Computed values

## *IrH(PF3)4 → *Ir(PF3)4 + *H on Ir(111) predosed with phosphorus to 5.0 atoms nm⁻², A = 1.61 nm²
RPBE//rev-vdW-DF2 results
remark: this method puts whole depositions too far uphill
ΔE of reaction with adsorbates at infinite separation: 0.35 eV

## Ta3N5 glass, reaction Ta-N + CH3OH → Ta-OCH3 + H-N of one molecule with one Ta-N bond, for one 2.11 Å bond chosen for a low-energy transition state, attacked Ta bonded to 6 N, leaving N bonded to 4 Ta at 95°, 119° and 148° to that bond
PBE0-D3(BJ) on r2SCAN+rVV10 geometries results
remark: the same calculation in r2SCAN+rVV10 missed its lab check on reaction energies; a learned potential made the glass; other bonds change too; the search is unsure in glasses with a metal; the attacked bond doesn't fully break
reaction energy relative to the gas-phase molecule and the pristine glass (negative = exothermic): 0.10 eV

## elementary step SiCl2F2* + * → SiClF2* + Cl* on Mo5Si3(110) with Si termination
optB88-vdW//rev-vdW-DF2 results
remark: not checked against measurements
ΔE of reaction with adsorbates at infinite separation: -1.38 eV

## HfSiO4 glass, reaction Si-O + NH3 → Si-NH2 + H-O of one molecule with one Si-O bond, one typical site, d(Si–O) = 1.59 Å, ∠Si–O–Hf = 157°, attacked Si coordination 4 O, leaving O coordination 1 Si + 1 Hf
r2SCAN on r2SCAN+rVV10 geometries results
remark: the same calculation in r2SCAN+rVV10 missed its lab check on reaction energies; a learned potential made the glass; other bonds change too; the search is unsure in glasses with a metal; the attacked bond doesn't fully break
reaction energy relative to the gas-phase molecule and the pristine glass (negative = exothermic): 0.73 eV

## Ge(001)-(2×1), bare except at the reaction site, reaction CH3* + H* → CH4(g) (recombinative desorption) at the two atoms of one dimer (Ge-CH3 and Sn-H), surface supercell of 2.56 nm²
rev-vdW-DF2//r2SCAN+rVV10 results
remark: not checked against measurements; the surface rearranged as it relaxed
ΔE to the non-interacting products (reaction energy): 0.15 eV
ΔE(ads. products), pre-desorption reaction energy: 0.00 eV
energy of desorption of the gaseous product: 0.15 eV

## Pt(CH3)(CO)* → Pt(CO)* + CH3* on Pt(111)
rev-vdW-DF2 results
remark: this method puts whole depositions too far uphill
ΔE of reaction with adsorbates at infinite separation: -0.04 eV

## the reaction CH3CCH* → CH2CCH* + H* on Al-terminated Ni2Al3(10-11)
rev-vdW-DF2 results
remark: not checked against measurements
ΔE of reaction with adsorbates at infinite separation: -0.08 eV

## elementary step AlClI* + * → AlCl* + I* on NiAl(100) with Al termination
r2SCAN+rVV10//rev-vdW-DF2 results
remark: this method puts whole depositions too far uphill
ΔE of reaction with adsorbates at infinite separation: -0.75 eV

## α-cristobalite SiO2(101) surface with 4.9 single silanols/nm², etch step (*O)SiF3 + HCl(g) + H2O(g) → *OH + H2O(g) + SiClF3(g) (HCl breaking the last Si-O back bond, with H2O as the proton's relay; once the site has reacted with 2 HF), in-plane cell area of 1.63 nm²
RPBE//r2SCAN+rVV10 results
remark: not checked against measurements
reaction energy ΔE_r (free reactants → free products): 0.10 eV
ΔE_r for the most favorable site identified (isolated reactants → isolated products): -0.05 eV
E(adsorbed products) − E(separated reactants): 0.06 eV
ΔE_des for removal of both gas-phase products: 0.04 eV

## dissociation of MoOBr* into MoBr* and O* on Si-terminated hexagonal MoSi2(10-11)
r2SCAN+rVV10//rev-vdW-DF2 results
remark: this method puts whole depositions too far uphill
ΔE of reaction with adsorbates at infinite separation: -0.18 eV

## Si(110) whose top-layer Si atoms each carry one H, etch step (*Si)(*SiH)2Si(OH) + OH(g) → Si-O-Si, with the radical bridging the two atoms whose bond has parted (OH• breaking the Si-Si chain bond), cell area 1.25 nm²
r2SCAN+rVV10 results
remark: not checked against measurements
reaction energy from the separated reactants to the product: -2.11 eV

## Si30C10O55H30 model of organosilicate glass (SiCOH) with a methyl-to-silicon ratio of 1:3, reaction Si-CH3 + CH3OH → Si-OCH3 + CH4 of one molecule with one Si-CH3 bond, minimum over the sampled bonds of this type
PBE0-D3(BJ) on r2SCAN+rVV10 geometries results
remark: the same calculation in r2SCAN+rVV10 missed its lab check on reaction energies; the glass is a bond-switching model
ΔE_rxn (vs. free molecule + empty glass, by-product removed to the gas phase, negative = favourable): -1.27 eV

## the reaction Hf(CH3)(NH3)Cp2* → Hf(NH3)Cp2* + CH3* on Hf/N-terminated HfN(100)
optB88-vdW//rev-vdW-DF2 results
remark: this method puts whole depositions too far uphill
ΔE of reaction with adsorbates at infinite separation: -1.21 eV

## clean InAs(110) surface, etch step (*As)2(*AsF)InF → the surface without it + InF(g) (InF leaving; once the site has reacted with 1 F2), cell area 1.57 nm²
RPBE//r2SCAN+rVV10 results
remark: not checked against measurements; it's only for a move to another site
reaction energy with the adsorbed products as the final state: 0.27 eV

## CH3Br(ad) → CH3(ad) + Br(ad) on β-Mo2N(001) (Mo/N-terminated)
optB88-vdW//rev-vdW-DF2 results
remark: not checked against measurements
ΔE of reaction with adsorbates at infinite separation: -1.97 eV

## SiBr2I(ads) → SiBr2(ads) + I(ads) on HfSi(210) (Si termination, b < c < a setting)
RPBE//rev-vdW-DF2 results
remark: not checked against measurements
ΔE of reaction with adsorbates at infinite separation: -0.25 eV

## Ti(0001) with 7.6 F per nm² on its terrace, etch step *TiF2 + *F → TiF3(g) (the Ti is an adatom, and takes F from the terrace), 1.19 nm² cell
rev-vdW-DF2//r2SCAN+rVV10 results
remark: not checked against measurements; its electronic state is in doubt; r2SCAN+rVV10's magnetism here may be an artefact
reaction energy with the adsorbed products as the final state: 0.62 eV

## loss of one H atom from adsorbed CH3CH2OH to the Mo(110) surface, leaving CH3CH2O* and H*, at a N(CH3)2 precoverage of 4.5 per nm², A = 1.12 nm²
rev-vdW-DF2 results
remark: not checked against measurements; the layer rearranges into a higher form than its reference, and a lower one may exist
ΔE of reaction with adsorbates at infinite separation: -1.60 eV

## reaction Si3H8* + Br* → SiH3SiH2SiH2* + HBr* on Si-terminated TaSi2(10-12) precovered with 7.9 Br per nm², A = 1.53 nm²
RPBE//rev-vdW-DF2 results
remark: not checked against measurements; the surface itself rearranges; an adsorbed state may be short-lived; it may split as it lands; the layer rearranges into a higher form than its reference, and a lower one may exist; the layer has a lower arrangement that the search missed; may include a further rebuilding of the surface
ΔE of reaction with adsorbates at infinite separation: 0.18 eV

## the reaction SiH4* → SiH3* + H* on Si-terminated Mo3Si(110) precovered with 8.9 Cl per nm², 1.35 nm² cell
optB88-vdW//rev-vdW-DF2 results
remark: not checked against measurements; the layer rearranges into a higher form than its reference, and a lower one may exist
ΔE of reaction with adsorbates at infinite separation: 0.77 eV

## the reaction Cu(hfac)2* → Cu(CF3C(O)CC(CF3)O)(hfac)* + H* on Al/Cu-terminated θ-CuAl2(101), hfac: hexafluoroacetylacetonate
rev-vdW-DF2 results
remark: this method puts whole depositions too far uphill; a bond is so stretched that an adsorbate may be little more than its pieces; the surface itself rearranges
ΔE of reaction with adsorbates at infinite separation: 0.58 eV

## amorphous La2O3, reaction La-O + HBr → La-Br + H-O of one molecule with one La-O bond, at one 2.53 Å bond picked for a low transition state, with the attacked La bonded to 6 O, and the leaving O to 4 La at angles of 98°, 106° and 139° to the bond
PBE0-D3(BJ) on r2SCAN+rVV10 geometries results
remark: the same calculation in r2SCAN+rVV10 missed its lab check on reaction energies; a learned potential made the glass; other bonds change too; the search is unsure in glasses with a metal; the molecule falls apart with no barrier; the attacked bond doesn't fully break; includes a lasting rearrangement of the glass
reaction energy relative to the gas-phase molecule and the pristine glass (negative = exothermic): -2.94 eV

## otherwise clean Ge(001)-2×1, reaction SiHCl2* → SiHCl* + Cl* (decomposition of an adsorbed fragment; the group's Cl moves to a surface Ge atom that is bonded to its site, and its Si atom bonds to a surface Ge atom that is bonded to its site) at neighbouring atoms of two dimers in one row (Ge-SiHCl2 and Ge-H), 2.56 nm² cell
r2SCAN+rVV10 results
remark: not checked against measurements; the reference surface relaxed to a lower form
ΔE_r to the product at the lowest-energy site found: 0.11 eV

## step NH3* → NH2* + H* on hfac-precovered Rh(211) (1.7 hfac/nm²), 1.78 nm² cell, hfac: hexafluoroacetylacetonate
r2SCAN+rVV10//rev-vdW-DF2 results
remark: not checked against measurements; the layer has a lower arrangement that the search missed; the search may have missed a lower arrangement of the layer; the slab's lower magnetic state isn't used
ΔE of reaction with adsorbates at infinite separation: 0.00 eV

## reaction W((CH3)3CN)2(N(CH3)2)2* → W((CH3)3CN)(N(CH3)2)2* + (CH3)3CN* on Si-terminated tetragonal WSi2(112)
rev-vdW-DF2 results
remark: this method puts whole depositions too far uphill
ΔE of reaction with adsorbates at infinite separation: -1.20 eV

## reaction AlH2(N(CH3)3)* → AlH(N(CH3)3)* + H* on Al/Cu-terminated η2-CuAl(001) (axes b < c < a)
optB88-vdW//rev-vdW-DF2 results
remark: this method puts whole depositions too far uphill
ΔE of reaction with adsorbates at infinite separation: 0.17 eV

## the reaction CH3CH2OH* → CH3CHOH* + H* on Ru(0001) precovered with 1.9 chd per nm², 1.59 nm² cell, chd: 1,3-cyclohexadiene
RPBE//rev-vdW-DF2 results
remark: not checked against measurements
ΔE of reaction with adsorbates at infinite separation: 0.13 eV

## reaction Si(CH3)2(OC(CF3)(CHC(CF3)(O)))* → hfac* + Si(CH3)2* on Cu(111), hfac: hexafluoroacetylacetonate
rev-vdW-DF2 results
remark: not checked against measurements
ΔE of reaction with adsorbates at infinite separation: 0.61 eV

## surface reaction Al(CH3)3* + RuF5* ⟶ Al(CH3)3F* + RuF4* on the Al/Ru-terminated RuAl(110) slab
r2SCAN+rVV10//rev-vdW-DF2 results
remark: this method puts whole depositions too far uphill; a bond is so stretched that an adsorbate may be little more than its pieces; the energy of spin polarization is rev-vdW-DF2's; the slab's lower magnetic state isn't used
ΔE of reaction with adsorbates at infinite separation: -0.80 eV

## SiF2I2* scission to SiF2I* + I* on Si-terminated ZrSi2 (021) (axis convention c < a < b)
rev-vdW-DF2 results
remark: not checked against measurements
ΔE of reaction with adsorbates at infinite separation: -1.72 eV

## otherwise H-covered diamond(110), reaction PH2* → PH* + H* (decomposition of an adsorbed fragment; the group's H moves to a surface C atom that is bonded to its site) at two bonded surface atoms (C-PH2 and bare C), 1.07 nm² cell
HSE06-D3(BJ)//r2SCAN+rVV10 with a CCSD(T) cluster correction results
remark: not checked against measurements
reaction energy: -0.83 eV

## the reaction TiCpCl3* + Si* → TiCpCl2* + SiCl* on Si/Ti-terminated C54-TiSi2(131) (axes a < b < c)
RPBE//rev-vdW-DF2 results
remark: this method puts whole depositions too far uphill
ΔE of reaction with adsorbates at infinite separation: -0.84 eV